Relaxed structures from a DFT study of Cd on Ga's site at the threading edge (a-type) dislocation in GaN (P63mc)

They can include metastable forms and reference structures, such as a clean host or a free molecule. Learned potentials proposed many of the starting structures, and made any amorphous part.

The defect in the dipole's cell (CdGa339N340, charge +1), relaxed in r2SCAN:
680
Lattice="27.1054 0 -0.0001 1.511 27.6512 -0.0001 0 0 10.3674" pbc="T T T"
Ga 16.182 1.617 0.003
Ga 19.516 1.555 0
Ga 12.811 1.777 0.004
Ga 9.421 1.954 0.001
Ga 7.863 4.76 0
Ga 16.329 7.072 -0.001
Ga 17.969 9.797 0.004
Ga 21.072 9.758 0
Ga 14.906 9.943 0.005
Ga 11.893 10.135 0.002
Ga 19.514 12.525 0.006
Ga 16.492 12.688 0.011
Ga 13.499 12.9 0.007
Ga 10.526 13.129 0.002
Ga 21.035 15.218 0.016
Ga 18.053 15.409 0.031
Ga 15.078 15.668 0.016
Ga 12.08 15.868 0.01
Ga 9.047 16.019 0.002
Ga 13.701 18.61 0.02
Ga 7.508 18.819 0
Ga 10.624 18.751 0.009
Ga 18.897 21.096 0.019
Ga 15.568 21.301 0.034
Ga 9.118 21.548 0.003
Ga 12.335 21.455 0.012
Ga 21.018 23.72 0.025
Ga 17.512 23.907 0.034
Ga 14.135 24.086 0.012
Ga 10.804 24.235 0.005
Ga 7.508 24.292 -0.001
Ga 19.337 26.501 0.008
Ga 22.716 26.501 0
Ga 15.929 26.672 0.012
Ga 12.546 26.847 0.006
Ga 9.173 27 0
Ga 16.726 18.414 0.056
N 22.493 18.012 1.827
N 23.453 21.197 1.845
N 22.732 7.021 1.949
N 25.955 7.136 1.948
N 2.093 7.358 1.945
N 5.211 7.8 1.945
N 6.779 7.813 1.948
N 17.974 9.809 1.949
N 21.076 9.766 1.943
N 24.172 9.843 1.938
N 27.212 10.046 1.934
N 11.877 10.152 1.947
N 3.033 10.379 1.916
N 8.941 10.425 1.923
N 5.986 10.656 1.895
N 19.524 12.544 1.941
N 22.577 12.555 1.93
N 25.585 12.758 1.926
N 1.433 13.069 1.927
N 10.533 13.143 1.94
N 4.436 13.298 1.922
N 7.526 13.32 1.927
N 21.044 15.247 1.929
N 24.032 15.434 1.906
N 26.969 15.786 1.926
N 2.884 15.995 1.929
N 9.059 16.037 1.941
N 5.969 16.074 1.934
N 19.65 18.153 1.91
N 25.346 18.505 1.923
N 1.284 18.703 1.928
N 4.384 18.807 1.937
N 7.513 18.826 1.944
N 18.741 21.154 1.949
N 26.617 21.369 1.913
N 2.697 21.496 1.938
N 5.907 21.558 1.947
N 19.518 1.529 1.965
N 16.188 1.589 1.969
N 22.855 1.571 1.962
N 26.249 1.724 1.959
N 12.811 1.753 1.968
N 2.561 1.914 1.962
N 9.417 1.933 1.968
N 5.993 2.093 1.972
N 17.878 4.275 1.96
N 21.162 4.259 1.957
N 24.471 4.329 1.956
N 14.582 4.373 1.963
N 0.73 4.492 1.957
N 11.237 4.542 1.965
N 4.167 4.71 1.967
N 7.814 4.733 1.972
N 19.521 7.002 1.953
N 16.319 7.072 1.956
N 13.117 7.216 1.957
N 9.889 7.42 1.953
N 14.905 9.957 1.951
N 16.506 12.71 1.951
N 13.511 12.924 1.951
N 18.062 15.437 1.958
N 15.091 15.697 1.96
N 12.092 15.887 1.951
N 16.719 18.452 1.983
N 13.7 18.626 1.962
N 10.629 18.763 1.952
N 15.523 21.308 1.975
N 9.118 21.543 1.955
N 12.325 21.453 1.963
N 21.042 23.642 1.999
N 17.495 23.898 1.993
N 24.559 23.895 1.96
N 14.129 24.07 1.973
N 27.968 24.094 1.95
N 4.205 24.232 1.954
N 10.805 24.217 1.965
N 7.509 24.276 1.959
N 19.348 26.461 1.979
N 22.713 26.46 1.971
N 15.93 26.647 1.974
N 26.14 26.635 1.96
N 2.447 26.821 1.957
N 12.548 26.823 1.969
N 5.833 26.974 1.963
N 9.177 26.975 1.967
Ga 22.605 19.708 2.507
Ga 17.845 0.678 2.596
Ga 21.19 0.675 2.591
Ga 14.462 0.838 2.598
Ga 24.585 0.826 2.588
Ga 0.891 1.008 2.589
Ga 11.077 1.013 2.597
Ga 4.309 1.178 2.588
Ga 7.678 1.18 2.591
Ga 16.211 3.44 2.594
Ga 19.516 3.38 2.592
Ga 22.828 3.42 2.589
Ga 12.874 3.595 2.594
Ga 26.185 3.564 2.587
Ga 2.485 3.754 2.592
Ga 9.494 3.777 2.597
Ga 5.994 3.973 2.594
Ga 17.903 6.119 2.593
Ga 21.132 6.1 2.59
Ga 14.68 6.218 2.593
Ga 24.373 6.169 2.587
Ga 0.531 6.328 2.585
Ga 11.444 6.383 2.592
Ga 3.82 6.533 2.586
Ga 8.172 6.56 2.592
Ga 19.515 8.838 2.594
Ga 16.395 8.912 2.598
Ga 22.649 8.855 2.59
Ga 25.761 8.968 2.588
Ga 13.32 9.06 2.598
Ga 1.704 9.181 2.589
Ga 10.289 9.252 2.596
Ga 4.611 9.556 2.583
Ga 7.377 9.576 2.586
Ga 17.972 11.637 2.599
Ga 21.055 11.588 2.592
Ga 24.138 11.667 2.586
Ga 14.942 11.801 2.599
Ga 27.16 11.883 2.582
Ga 11.945 12.003 2.596
Ga 3.009 12.198 2.583
Ga 8.973 12.246 2.59
Ga 5.988 12.41 2.586
Ga 19.503 14.351 2.604
Ga 22.584 14.359 2.586
Ga 16.501 14.545 2.604
Ga 25.601 14.578 2.576
Ga 13.527 14.772 2.601
Ga 1.443 14.898 2.58
Ga 10.531 14.974 2.595
Ga 4.449 15.101 2.586
Ga 7.508 15.123 2.591
Ga 21.008 17.036 2.56
Ga 24.055 17.215 2.578
Ga 18.109 17.279 2.586
Ga 15.147 17.542 2.62
Ga 26.949 17.618 2.575
Ga 12.122 17.724 2.6
Ga 2.868 17.815 2.582
Ga 5.956 17.893 2.587
Ga 9.056 17.86 2.594
Ga 17.057 20.289 2.578
Ga 25.184 20.343 2.585
Ga 1.155 20.528 2.573
Ga 13.871 20.458 2.599
Ga 4.324 20.634 2.581
Ga 10.695 20.593 2.594
Ga 7.511 20.654 2.588
Ga 19.133 22.926 2.61
Ga 22.896 22.956 2.59
Ga 15.748 23.132 2.61
Ga 26.336 23.185 2.575
Ga 2.576 23.324 2.58
Ga 12.426 23.286 2.597
Ga 5.871 23.392 2.586
Ga 9.143 23.378 2.591
Ga 21.028 25.553 2.6
Ga 17.586 25.736 2.602
Ga 24.472 25.737 2.586
Ga 14.195 25.906 2.599
Ga 27.894 25.927 2.584
Ga 4.173 26.073 2.586
Ga 7.506 26.119 2.589
Ga 10.832 26.06 2.594
Cd 20.1 19.986 3.195
N 22.296 19.811 4.278
N 22.825 3.437 4.549
N 26.176 3.584 4.548
N 17.908 6.123 4.546
N 21.125 6.108 4.543
N 14.705 6.217 4.546
N 24.348 6.175 4.539
N 0.449 6.321 4.534
N 11.529 6.37 4.542
N 3.563 6.492 4.514
N 8.435 6.516 4.521
N 19.512 8.835 4.538
N 16.398 8.902 4.541
N 22.642 8.854 4.533
N 13.336 9.042 4.539
N 25.744 8.96 4.528
N 1.665 9.163 4.523
N 10.331 9.228 4.533
N 4.539 9.541 4.494
N 7.453 9.561 4.499
N 17.963 11.623 4.538
N 21.053 11.583 4.531
N 24.143 11.661 4.523
N 14.93 11.777 4.54
N 27.164 11.872 4.522
N 11.94 11.981 4.539
N 3.005 12.193 4.514
N 8.978 12.239 4.522
N 5.989 12.375 4.506
N 19.493 14.339 4.534
N 22.59 14.354 4.514
N 16.474 14.511 4.541
N 25.602 14.578 4.514
N 13.512 14.749 4.546
N 1.448 14.888 4.519
N 10.52 14.961 4.536
N 4.454 15.085 4.52
N 7.499 15.107 4.525
N 21.015 17.019 4.486
N 18.042 17.218 4.524
N 24.01 17.25 4.503
N 26.935 17.608 4.515
N 12.112 17.71 4.547
N 2.863 17.807 4.525
N 5.951 17.887 4.531
N 9.046 17.85 4.538
N 16.995 20.282 4.548
N 25.097 20.339 4.531
N 1.13 20.528 4.529
N 4.313 20.637 4.536
N 10.686 20.593 4.55
N 7.503 20.658 4.542
N 26.323 23.193 4.542
N 2.567 23.341 4.544
N 5.866 23.407 4.547
N 27.889 25.955 4.548
N 17.842 0.698 4.563
N 21.191 0.691 4.559
N 14.462 0.865 4.561
N 24.583 0.854 4.551
N 0.888 1.037 4.552
N 11.078 1.039 4.561
N 4.313 1.211 4.558
N 7.672 1.212 4.562
N 19.516 3.393 4.552
N 16.213 3.456 4.555
N 12.882 3.611 4.555
N 2.47 3.77 4.555
N 9.507 3.788 4.561
N 5.993 4.033 4.57
N 15.136 17.522 4.564
N 13.851 20.456 4.558
N 19.148 22.945 4.593
N 22.882 22.954 4.556
N 15.752 23.151 4.581
N 12.425 23.303 4.562
N 9.14 23.392 4.553
N 21.022 25.564 4.576
N 17.587 25.767 4.569
N 24.469 25.76 4.553
N 14.194 25.935 4.564
N 4.173 26.1 4.551
N 7.504 26.141 4.554
N 10.826 26.086 4.56
Ga 4.885 7.717 5.079
Ga 7.11 7.737 5.085
Ga 22.414 18.118 5.106
Ga 25.344 18.482 5.144
Ga 23.337 21.135 5.101
Ga 16.182 1.617 5.186
Ga 19.517 1.553 5.184
Ga 22.857 1.6 5.18
Ga 12.809 1.781 5.187
Ga 26.248 1.756 5.178
Ga 2.558 1.941 5.179
Ga 9.42 1.956 5.185
Ga 5.994 2.129 5.179
Ga 17.877 4.291 5.182
Ga 21.159 4.276 5.18
Ga 24.464 4.348 5.176
Ga 14.586 4.388 5.182
Ga 0.711 4.507 5.172
Ga 11.256 4.553 5.178
Ga 4.123 4.738 5.179
Ga 7.863 4.76 5.184
Ga 19.519 7.006 5.181
Ga 22.718 7.026 5.178
Ga 16.329 7.072 5.183
Ga 25.911 7.137 5.173
Ga 13.162 7.211 5.18
Ga 1.947 7.349 5.173
Ga 10.039 7.407 5.18
Ga 17.969 9.797 5.187
Ga 21.072 9.758 5.183
Ga 24.167 9.835 5.179
Ga 14.905 9.94 5.187
Ga 27.198 10.035 5.176
Ga 11.892 10.134 5.186
Ga 3.013 10.375 5.171
Ga 8.967 10.421 5.178
Ga 5.989 10.578 5.162
Ga 19.515 12.527 5.19
Ga 22.58 12.542 5.179
Ga 16.486 12.68 5.192
Ga 25.594 12.745 5.173
Ga 13.498 12.899 5.189
Ga 1.446 13.054 5.172
Ga 10.525 13.128 5.185
Ga 4.452 13.268 5.175
Ga 7.513 13.29 5.179
Ga 21.04 15.24 5.172
Ga 18.027 15.396 5.193
Ga 24.03 15.434 5.166
Ga 15.071 15.667 5.199
Ga 26.985 15.762 5.166
Ga 12.075 15.867 5.192
Ga 2.899 15.974 5.175
Ga 9.045 16.018 5.186
Ga 5.97 16.058 5.179
Ga 16.717 18.435 5.204
Ga 13.685 18.611 5.201
Ga 1.284 18.689 5.17
Ga 4.384 18.8 5.177
Ga 7.507 18.819 5.184
Ga 10.617 18.752 5.191
Ga 15.483 21.309 5.196
Ga 26.595 21.368 5.168
Ga 2.692 21.502 5.174
Ga 9.11 21.549 5.186
Ga 12.306 21.459 5.193
Ga 5.903 21.565 5.18
Ga 20.995 23.682 5.201
Ga 17.488 23.941 5.207
Ga 24.559 23.925 5.173
Ga 14.119 24.099 5.199
Ga 27.969 24.124 5.175
Ga 10.798 24.239 5.189
Ga 4.208 24.256 5.178
Ga 7.507 24.294 5.183
Ga 19.335 26.499 5.191
Ga 22.713 26.49 5.183
Ga 15.922 26.683 5.195
Ga 26.143 26.672 5.179
Ga 2.45 26.855 5.179
Ga 12.542 26.853 5.19
Ga 5.838 27.003 5.18
Ga 9.172 27.002 5.184
Ga 19.58 17.978 5.295
Ga 18.552 21.201 5.326
N 19.845 19.849 5.394
N 19.518 1.528 7.149
N 22.854 1.569 7.145
N 26.248 1.723 7.143
N 2.56 1.913 7.146
N 17.878 4.274 7.144
N 21.162 4.258 7.141
N 24.47 4.328 7.139
N 14.581 4.372 7.146
N 0.729 4.492 7.141
N 11.236 4.541 7.149
N 19.521 7 7.136
N 22.732 7.02 7.133
N 16.318 7.069 7.139
N 25.955 7.136 7.131
N 13.116 7.214 7.141
N 2.092 7.359 7.129
N 9.888 7.419 7.137
N 5.21 7.8 7.129
N 6.778 7.813 7.133
N 17.973 9.803 7.132
N 21.076 9.763 7.126
N 24.172 9.842 7.121
N 14.901 9.95 7.135
N 27.21 10.05 7.118
N 11.875 10.15 7.131
N 3.032 10.379 7.1
N 8.94 10.425 7.106
N 5.985 10.656 7.079
N 19.521 12.535 7.124
N 22.577 12.549 7.112
N 16.495 12.688 7.133
N 25.579 12.768 7.112
N 13.508 12.921 7.135
N 1.431 13.071 7.111
N 10.531 13.142 7.124
N 4.434 13.299 7.106
N 7.524 13.32 7.11
N 21.042 15.227 7.094
N 18.027 15.391 7.13
N 24.01 15.455 7.098
N 15.083 15.689 7.144
N 26.964 15.787 7.109
N 12.085 15.886 7.134
N 2.88 15.995 7.113
N 9.056 16.037 7.125
N 5.966 16.074 7.118
N 22.418 18.094 7.05
N 25.337 18.499 7.089
N 13.68 18.63 7.145
N 1.274 18.701 7.112
N 4.379 18.807 7.121
N 7.507 18.826 7.128
N 10.62 18.763 7.135
N 23.355 21.149 7.074
N 26.582 21.359 7.121
N 2.683 21.492 7.127
N 9.108 21.545 7.139
N 12.298 21.458 7.147
N 5.899 21.558 7.133
N 24.548 23.884 7.14
N 27.96 24.088 7.135
N 4.201 24.231 7.138
N 10.8 24.22 7.149
N 7.505 24.276 7.143
N 26.137 26.63 7.144
N 2.444 26.818 7.142
N 5.831 26.974 7.147
N 16.187 1.589 7.152
N 12.809 1.755 7.152
N 9.416 1.933 7.152
N 5.992 2.093 7.155
N 4.167 4.71 7.151
N 7.814 4.733 7.156
N 19.561 17.914 7.207
N 16.706 18.451 7.157
N 15.458 21.312 7.157
N 21.014 23.633 7.175
N 17.49 23.915 7.172
N 14.122 24.075 7.159
N 19.343 26.464 7.162
N 22.71 26.455 7.154
N 15.926 26.652 7.158
N 12.545 26.825 7.153
N 9.176 26.976 7.151
N 18.494 21.236 7.287
Ga 19.695 19.788 7.387
Ga 24.02 17.258 7.723
Ga 25.108 20.32 7.73
Ga 17.844 0.681 7.779
Ga 21.189 0.673 7.774
Ga 14.46 0.841 7.782
Ga 24.583 0.824 7.772
Ga 0.89 1.006 7.773
Ga 11.076 1.014 7.781
Ga 4.309 1.178 7.772
Ga 7.676 1.181 7.775
Ga 16.211 3.441 7.777
Ga 19.517 3.379 7.775
Ga 22.828 3.419 7.772
Ga 12.873 3.596 7.778
Ga 26.185 3.563 7.771
Ga 2.484 3.754 7.775
Ga 9.493 3.777 7.781
Ga 5.994 3.973 7.778
Ga 17.903 6.118 7.777
Ga 21.132 6.1 7.774
Ga 14.679 6.217 7.777
Ga 24.374 6.169 7.77
Ga 0.531 6.328 7.768
Ga 11.443 6.383 7.776
Ga 3.82 6.534 7.769
Ga 8.171 6.56 7.776
Ga 19.515 8.836 7.778
Ga 16.394 8.908 7.782
Ga 22.649 8.854 7.774
Ga 25.761 8.968 7.772
Ga 13.317 9.056 7.782
Ga 1.702 9.183 7.772
Ga 10.287 9.252 7.78
Ga 4.61 9.556 7.767
Ga 7.376 9.576 7.77
Ga 17.969 11.629 7.784
Ga 21.054 11.584 7.776
Ga 24.138 11.666 7.77
Ga 14.934 11.789 7.785
Ga 27.156 11.888 7.765
Ga 11.942 12.001 7.779
Ga 3.007 12.199 7.767
Ga 8.971 12.245 7.774
Ga 5.986 12.41 7.77
Ga 19.495 14.342 7.779
Ga 22.58 14.349 7.767
Ga 16.477 14.512 7.792
Ga 25.588 14.593 7.759
Ga 13.518 14.768 7.785
Ga 1.437 14.899 7.763
Ga 10.526 14.973 7.779
Ga 4.445 15.101 7.769
Ga 7.505 15.123 7.774
Ga 21.034 16.972 7.804
Ga 17.989 17.178 7.846
Ga 15.12 17.538 7.791
Ga 26.933 17.62 7.755
Ga 12.109 17.722 7.786
Ga 2.86 17.816 7.765
Ga 5.951 17.894 7.771
Ga 9.049 17.859 7.778
Ga 22.337 19.785 7.789
Ga 1.132 20.524 7.76
Ga 13.829 20.462 7.792
Ga 4.314 20.633 7.767
Ga 10.68 20.593 7.781
Ga 7.503 20.654 7.773
Ga 22.876 22.963 7.751
Ga 15.743 23.136 7.788
Ga 26.325 23.179 7.76
Ga 2.57 23.322 7.764
Ga 12.421 23.289 7.782
Ga 5.867 23.391 7.77
Ga 9.14 23.379 7.776
Ga 21.022 25.556 7.777
Ga 17.58 25.745 7.791
Ga 24.468 25.731 7.768
Ga 14.192 25.91 7.786
Ga 27.89 25.922 7.769
Ga 4.171 26.071 7.77
Ga 7.505 26.119 7.773
Ga 10.83 26.062 7.779
Ga 16.907 20.275 7.868
Ga 19.121 22.964 7.852
N 20.29 19.872 9.482
N 17.841 0.7 9.747
N 21.193 0.698 9.741
N 14.464 0.858 9.746
N 24.583 0.853 9.735
N 0.887 1.034 9.736
N 11.079 1.035 9.745
N 4.313 1.21 9.742
N 7.672 1.21 9.746
N 19.516 3.394 9.736
N 22.826 3.439 9.733
N 16.212 3.455 9.738
N 12.883 3.608 9.739
N 26.176 3.584 9.731
N 2.47 3.768 9.739
N 9.508 3.786 9.745
N 17.908 6.124 9.729
N 21.125 6.108 9.727
N 14.705 6.217 9.73
N 24.348 6.176 9.723
N 0.449 6.321 9.718
N 11.53 6.369 9.726
N 3.563 6.492 9.698
N 8.435 6.516 9.705
N 19.512 8.835 9.722
N 16.398 8.902 9.725
N 22.643 8.854 9.717
N 13.337 9.043 9.724
N 25.744 8.961 9.712
N 1.665 9.165 9.707
N 10.331 9.228 9.717
N 4.539 9.542 9.678
N 7.453 9.561 9.682
N 17.962 11.623 9.722
N 21.054 11.582 9.715
N 24.144 11.66 9.707
N 14.934 11.782 9.726
N 27.163 11.875 9.705
N 11.941 11.982 9.723
N 3.004 12.194 9.698
N 8.978 12.24 9.706
N 5.989 12.376 9.69
N 19.495 14.336 9.712
N 22.588 14.352 9.698
N 16.493 14.525 9.731
N 25.599 14.585 9.695
N 13.518 14.751 9.73
N 1.445 14.891 9.702
N 10.523 14.963 9.72
N 4.453 15.086 9.704
N 7.5 15.108 9.709
N 21.034 16.983 9.7
N 24.011 17.27 9.65
N 15.151 17.522 9.738
N 26.922 17.615 9.7
N 12.122 17.713 9.733
N 2.857 17.809 9.708
N 5.949 17.888 9.715
N 9.05 17.852 9.722
N 21.867 19.854 9.652
N 24.947 20.307 9.683
N 28.188 20.524 9.714
N 4.299 20.637 9.721
N 10.702 20.593 9.737
N 7.504 20.658 9.728
N 22.857 22.973 9.72
N 26.301 23.181 9.726
N 2.559 23.336 9.727
N 12.435 23.298 9.746
N 5.864 23.405 9.731
N 9.143 23.39 9.737
N 24.466 25.76 9.735
N 14.201 25.926 9.75
N 27.885 25.947 9.732
N 4.171 26.097 9.735
N 7.504 26.139 9.738
N 10.829 26.083 9.744
N 5.994 4.032 9.754
N 18.079 17.24 9.762
N 17.131 20.245 9.804
N 13.904 20.456 9.751
N 19.214 22.958 9.803
N 15.779 23.135 9.757
N 21.029 25.585 9.755
N 17.596 25.747 9.758
Ga 4.885 7.717 10.262
Ga 7.111 7.737 10.269
Ga 5.989 10.579 10.346
Ga 24.026 15.437 10.342
Ga 22.431 18.049 10.309
Ga 25.333 18.476 10.344
Ga 23.257 21.178 10.303
Ga 26.526 21.35 10.332
Ga 22.858 1.603 10.364
Ga 26.248 1.756 10.362
Ga 2.557 1.94 10.363
Ga 5.994 2.128 10.362
Ga 17.877 4.291 10.366
Ga 21.159 4.276 10.364
Ga 24.465 4.349 10.359
Ga 14.586 4.388 10.366
Ga 0.711 4.507 10.356
Ga 11.257 4.551 10.362
Ga 4.123 4.738 10.363
Ga 19.519 7.006 10.365
Ga 22.718 7.026 10.361
Ga 25.912 7.137 10.357
Ga 13.162 7.212 10.364
Ga 1.947 7.349 10.356
Ga 10.039 7.407 10.364
Ga 24.167 9.835 10.363
Ga 27.197 10.036 10.359
Ga 3.013 10.375 10.355
Ga 8.967 10.422 10.361
Ga 22.582 12.54 10.365
Ga 25.593 12.748 10.355
Ga 1.446 13.055 10.356
Ga 4.452 13.268 10.359
Ga 7.514 13.291 10.363
Ga 26.983 15.764 10.351
Ga 2.898 15.975 10.358
Ga 5.97 16.059 10.363
Ga 19.656 18.124 10.361
Ga 1.277 18.687 10.355
Ga 4.381 18.799 10.361
Ga 2.669 21.499 10.355
Ga 5.898 21.564 10.363
Ga 24.552 23.93 10.363
Ga 27.961 24.115 10.359
Ga 4.204 24.252 10.361
Ga 26.143 26.672 10.364
Ga 2.448 26.851 10.362
Ga 5.837 27.001 10.364
